First-principles data

DFT (PBEsol) predicts that the neutral V_{Nb} defect (site 3 of 3) in TaNb₇ [I4/mmm, tetragonal] (supercell size: 32 atoms, chemical potential limit: Ta-rich) has a formation energy of 3.02 eV.